Calculated properties

transition-state theory on HSE06-D3(BJ)//r2SCAN+rVV10 gives the reaction O-H* + WCl5 → O-WCl4* + HCl at a full inhibitor layer of bis(dimethylamino)dimethylsilane (bound by SiMe2(NMe2)2 + H* → SiC4H12N* + C2H7N; 2.1 per nm²) on OH-terminated amorphous SiO₂ (4.1 OH nm⁻²) (in-plane cell area 1.45 nm², pressure of the gas 10 Pa) (remark: not checked against measurements; an unconfirmed saddle; one patch of a glass that a learned potential made; the slab has a lower form; with estimated vibrations) a Arrhenius activation energy of the reaction from the adsorbed state (400 °C) of 1.14 eV, a log10 of the rate constant of the reaction from the adsorbed state in s⁻¹ (400 °C) of 4.7, a log10 of the reverse rate constant in s⁻¹ (400 °C) of 11.5 and a log10 of the reaction probability per collision (400 °C) of -5.1. transition-state theory on rev-vdW-DF2//r2SCAN+rVV10 predicts that the reaction [C5H7O2]* + Hf(NO3)4 → NO3* + [C5H7O2]Hf(NO3)3 at a full inhibitor layer of acetylacetone (enol) (bound by Hacac + NH2* → C5H7O2* + NH3; 3.4 per nm²) on a-Si₃N₄ slab terminated by NH₂ (4.3 nm⁻²) and NH (4.3 nm⁻²) (in-plane cell area 1.16 nm², pressure of the gas 10 Pa) (remark: not checked against measurements; a higher saddle may lie on the way; from a constrained structure, not a true saddle; its edge-sharing tetrahedra may be unusually reactive; one patch of a glass that a learned potential made; the slab has a lower form; with estimated vibrations) has a Arrhenius activation energy of the reaction from the adsorbed state (250 °C) of 4.45 eV, a log10 of the rate constant of the reaction from the adsorbed state in s⁻¹ (250 °C) of -29.8, a log10 of the reverse rate constant in s⁻¹ (250 °C) of -20.5 and a log10 of the reaction probability per collision (250 °C) of -37.2.